| Compound | Symmetry | Case | Functional | Calculated E$_g$ [eV] |
|---|---|---|---|---|
| (010)-oriented CuLa$_6$Se$_5$ surface | C2/m | 6.4 Å film | DFT-HSE06 | 0.00 |
| (100)-oriented Zn$_2$AgHf$_2$ surface | P4/mbm | 10.0 Å film | DFT-HSE06 | 0.00 |
| (001)-oriented CrB-type SrGe surface | Cmcm | 18.6 Å film | DFT-HSE06 | 0.00 |
| GaLiSi | F$\bar{4}$3m | - | HISS | 0.77 |